Simulation summary

At the PBE level, ordered Mg$_{0.5}$Cd$_{0.5}$Se (R3m) ((10$\bar{1}$0) in-plane biaxial strain of -1%) shows a lattice constant c of 20.86 angstrom, a ρ of 4.366 g/cm^3, an average nearest-neighbour interatomic distance of 2.608 angstrom, a d$_{min}$(Se–first shell) of 2.584 angstrom, a d$_{max}$ from Se to its first coordination shell of 2.668 angstrom and a lattice strain Δd/d$_{0}$ of the (10$\bar{1}$0) planes of 1.003 %.

At the PBE level, TlAlSSe (P4/mmm) shows a bulk modulus B$_{0}$ of 52 GPa.

According to PET-MAD-S 1.6 (machine-learned potential), RhPtAl$_{2}$ (P4/mmm) ((001) in-plane biaxial strain of -1.5%) has a volume per atom of 13.8 Å3/atom.

At the PBE level, Fe$_{5}$NiO$_{8}$ (R$\bar{3}$m) ((0001) in-plane biaxial strain of +1%) (remark: not the ground state; doubtful) shows a net magnetic moment μ of 1.66 μ_B/atom.

According to r2SCAN, In$_{2}$AlAs$_{2}$Sb (Imm2) has a volume per atom of 28.7 Å3/atom.

According to optB88-vdW, GaAl$_{6}$As$_{6}$P (R3m) has a harmonic mean of the directional hole effective masses of 0.222 m₀.

At the LDA level, CrAsCl (P3m1) (remark: not the ground state) shows a volume per atom of 18.2 Å3/atom.

According to optB88-vdW, HfNiGeSi (Pm) (remark: doubtful: it includes the strain energy of another functional's geometry) has an enthalpy of formation of -0.30 eV per atom.

At the SevenNet-0 (machine-learned potential) level, MnFeNi2 (Pmmm) (+0.8% biaxial strain in the (001) plane) (remark: not the ground state) shows a strain energy of 1.145 meV atom⁻¹ and a mean in-plane stress (negative in compression) of 1.944 GPa.

According to PBE, IrNi$_{2}$Cu$_{2}$Al$_{5}$ (Cm) ((001) in-plane biaxial strain of -2%) has a d$_{max}$ from Al to its first coordination shell of 3.116 angstrom and a lattice strain Δd/d$_{0}$ of the (001) planes of 1.455 %.

At the r2SCAN level, Mg$_{2}$Cd$_{4}$Se$_{3}$Te$_{3}$ (P3m1) (remark: doubtful: the differences between the cells may be largely numerical noise or rounding) shows a harmonic mean of the directional hole effective masses of 0.343 m₀.

According to PET-OMat-S (machine-learned potential), Ba$_{2}$SrSi$_{6}$ (P$\bar{3}$m1) has a volume per atom of 25.0 Å3/atom.